We ran HSE06 ΔSCF on r2SCAN+rVV10 geometries on a C atom (in C10H25HfN2O; bonded to 3 H and N; C-N 1.44 Å) of the adsorbed product of the step O-Hf(NEtMe)3* + tBuOH → O-Hf(NEtMe)2(OtBu)* + HNEtMe (earlier: Hf(NEtMe)4 binds at O-H and loses NEtMe as HNEtMe) on α-cristobalite SiO2(101) with 4.9 single silanols per nm² (coverage 0.61 per nm²) (remark: not checked against measurements; the product may have lower forms) and found that its C 1s BE shift with respect to C attached to 3 H and one N in gas-phase tetrakis(ethylmethylamino)hafnium is -0.12 eV.
We ran PBEsol ΔSCF on r2SCAN+rVV10 geometries on a C atom (bonded to H and 2 C; one of 5 alike) of intact adsorbed aniline on bare m-HfO₂(1̄11) surface (θ = 0.76 nm⁻²) (remark: not checked against measurements) and found that its core-level C 1s binding-energy shift (relative to C bonded to H and 2 C in gaseous aniline, 1.39 and 1.40 Å from its heavy neighbours) is 0.07 eV.
We ran r2SCAN ΔSCF on r2SCAN+rVV10 geometries on a C atom (in C5H9N2, which has no bond to the surface; bonded to 3 H and N; C-N 1.46 Å) of reacted 1,3-dimethylimidazol-2-ylidene (turned into C5H9N2 (with H from the slab, with no bond to the surface)) on Si(100)-(2×1), with one OH and one H on each dimer, and every OH on the same side of the row (coverage 0.85 per nm²) (remark: not checked against measurements; other products may be lower) and found that its core-level C 1s binding-energy shift (relative to C bonded to 3 H and N in gaseous IMe) is -0.31 eV, its initial-state part of the C 1s shift (relative to C bonded to 3 H and N in gaseous IMe) is 1.13 eV and its final-state (screening) part of the C 1s shift (relative to C bonded to 3 H and N in gaseous IMe) is -1.44 eV.
When a C atom (bonded to 3 H and Si; C-Si 1.90 Å) of intact adsorbed SiMe4 on Ru(0001), with a quarter layer of O in hcp hollows (2×2) (coverage 0.99 per nm²) is calculated with RPBE ΔSCF on r2SCAN+rVV10 geometries (remark: not checked against measurements), the core-level C 1s binding-energy shift (relative to C bonded to 3 H and Si in gaseous SiMe4, after adding the adsorbate-free surface's work function) is -1.18 eV.